First-principles data

Crystal	Case	Theory	Remark	In 1s BE shift (initial state only) vs. mean In BE of the defect-free film [eV]	Initial-state contribution to the In 1s binding energy shift, referenced to the same atom with no defect present [eV]
low-density amorphous InGaZnO4 (4.75 g/cm³)	In atom (bonded to 4 O; 2.59 Å from the defect) at interstitial H (charge +1; as a hydroxyl; nearest metals In at 2.6 Å, In at 2.6 Å, Zn at 3.7 Å, Zn at 3.7 Å and Zn at 3.8 Å)	r2SCAN meta-GGA	not checked against measurements; a learned potential made the glass; without the cell's charged background, about 0.2 eV higher per unit of positive charge; with the core hole its sign may differ	0.51	0.19